Ga6N5As (Cm, no. 8), V_Ga× (site 5 of 6), 24-atom supercell, referenced to the pure elements
functional: PBEsol
remark: doubtful: a label or description may not fit the structure that was computed
formation energy E_f: 2.29 eV

NiCoFe14 (Cmmm, no. 65), Co_Fe× (site 1 of 6), 32-atom supercell, referenced to the pure elements
functional: r2SCAN
formation energy E_f: -0.49 eV

PtSn3S6Se2 (P3m1, no. 156), Pt_S× (site 2 of 6), 36-atom supercell, referenced to the pure elements
functional: rMS-RPBEl
remark: doubtful: it includes the strain energy of another functional's geometry
formation energy E_f: 1.11 eV

GaPt2Mg4Si (P-6m2, no. 187), V_Pt× (next to 3 Ga), 32-atom supercell, referenced to the pure elements
functional: HSE06
remark: doubtful: it includes the strain energy of another functional's geometry
formation energy E_f: 4.37 eV

Co4IrNb (F-43m, no. 216), Ir_Co×, 24-atom supercell, referenced to the pure elements
functional: MACE-MPA-0 (machine-learned potential)
formation energy E_f: 0.24 eV

AlAuHf (P-6m2, no. 187), Au_Hf×, 36-atom supercell, referenced to the pure elements
functional: TM
remark: doubtful: it includes the strain energy of another functional's geometry
formation energy E_f: 1.45 eV

La2CuZnSi2 (P-6m2), neutral La vacancy, 24-atom cell, from the pure elements
functional: PBEsol
formation energy E_f: 4.08 eV

In3Pd4Mg (I4/mmm, no. 139), V_Mg×, 32-atom supercell, referenced to the pure elements
functional: PBEsol
formation energy E_f: 2.32 eV

ordered Cs0.5K0.5O (C2/c, no. 15), V_Cs×, 32-atom supercell, referenced to the pure elements
functional: HSE06
remark: doubtful: it includes the strain energy of another functional's geometry
formation energy E_f: 2.32 eV

AlScY6N8 (P2/m, no. 10), Sc_Y× (site 4 of 4), 32-atom supercell, referenced to the pure elements
functional: OFR2
remark: doubtful: it includes the strain energy of another functional's geometry
formation energy E_f: -0.04 eV

ZrHf2C3 (C2/m, no. 12), V_Zr×, 24-atom supercell, referenced to the pure elements
functional: r2SCAN
formation energy E_f: 9.82 eV

Ni3Pt4CoSi4 (Pm, no. 6), V_Si× (next to 2 Co, 4 Ni and 3 Pt), 24-atom supercell, referenced to the pure elements
functional: HSE06
remark: doubtful: it includes the strain energy of another functional's geometry
formation energy E_f: 3.44 eV

ordered In0.75Al0.25Sb (C2, no. 5), V_Sb× (next to 1 Al and 3 In), 48-atom supercell, referenced to the pure elements
functional: HSE06
remark: doubtful: it includes the strain energy of another functional's geometry
formation energy E_f: 3.01 eV

BiY2SbO8 (Cmmm, no. 65), Bi_Y×, 24-atom supercell, referenced to the pure elements
functional: SevenNet-l3i5 (machine-learned potential)
formation energy E_f: 6.02 eV

CdAg2GeTe4 (I-4, no. 82), V_Ag× (site 1 of 2), 32-atom supercell, referenced to the pure elements
functional: SCAN+rVV10
remark: doubtful: it includes the strain energy of another functional's geometry
formation energy E_f: 0.69 eV

RuNbK2O6 (Fm-3m, no. 225), H_i×, 40-atom supercell, referenced to the pure elements
functional: mBEEF
remark: doubtful: it includes the strain energy of another functional's geometry
formation energy E_f: -0.42 eV